DFT results

Compound	Symmetry	Theory	V/N [Å³ per atom]
Sc2In2N	R-3m	r2SCAN+rVV10	18.8